DFT results

GGA-PBEsol predicts that a slab cut parallel to the (001) plane of Ru₆WTi₅ (≈13-Å-thick layer, film plane {110} in the underlying cubic frame, outermost Ru exchanged for Ir) has a workfunction of 4.45 eV.